1. InGaZnO4 (amorphous, quench rate = 3 K/ps), O atom (bonded to 2 In and 1 Ga; 3.77 Å from the defect) at an O vacancy with one H 4.4 Å away (charge +1; as H on metal; the missing O was bonded to 2 Ga and 1 Zn; the metals nearest to the vacant site are Ga at 1.8 Å, Ga at 2.0 Å, Zn at 2.7 Å, Zn at 2.9 Å and Zn at 3.2 Å): r2SCAN (remark: not checked against measurements; a learned potential made the glass; without the cell's charged background, about 0.2 eV higher per unit of positive charge; with the core hole its sign may differ) ΔE_B(O 1s, initial state) with respect to the pristine-film O average -0.14 eV, initial-state O 1s core-level shift (CLS) from the same atom's binding energy in the pristine structure 0.06 eV
2. monoclinic hafnia (space group P2_1/c), Ba–F complex (BaHf–FO), charge 0, spin 1/2, on the O site with 3 Hf at a mean 2.08 Å, about C1 symmetry, nucleus: Hf with 7 O at 2.00 to 2.76 Å, 2.76 Å from the atom with the most spin: DD-PBE0 on HSE06 geometries (remark: this charge is never the stable one) Voronoi spin population of the atom -0.010 electrons